DFT results

Hf2V3Si (space group P63/mmc), (10-12) surface; DFT (r2SCAN); surface energy: 2.25 J/m^2
orthorhombic Ni5SnO8 (space group Cmmm, no. 65), (1 0 1) slab, on: anion; r2SCAN+U; anion-site hydrogen adsorption energy ΔE_ads: -2.14 eV